Calculations on Ta3NbW4 [Cmmm] with PBEsol yield a B0 of 260 GPa. Calculations on BaSr2Si6 [R-3] with PET-OMAD-S (machine-learned potential) yield a B0 of 54 GPa. With BEEF-vdW, we obtain for TaPt [Cmcm] a B0 of 227 GPa. Calculations on Ga3AlBSb5 [Imm2] with PET-MAD-S 1.6 (machine-learned potential) yield a B0 of 57 GPa. With PBEsol, we obtain for Mg2YLu2In [P3m1] a B0 of 54 GPa. Calculations on Sn2PbSi [C2/m] with MACE-MPA-0 (machine-learned potential) yield a B0 of 37 GPa. With PBEsol, we obtain for Pd3Ag3Sn2 [P-6m2] a B0 of 138 GPa. With PBEsol, we obtain for MgAl2Se4 [I-42m] a B0 of 39 GPa. Calculations on Zn2GeSiSb2As2 [C2] with MACE-MPA-0 (machine-learned potential) yield a B0 of 55 GPa. With PET-OMAD-S (machine-learned potential), we obtain for Ru3Mo3Al2 [R32] a B0 of 233 GPa. Calculations on Al2Ga2GeO8 [C2/m] with PBEsol yield a B0 of 174 GPa. With PET-MAD-S 1.6 (machine-learned potential), we obtain for CaZnAl [P-62m] a B0 of 56 GPa.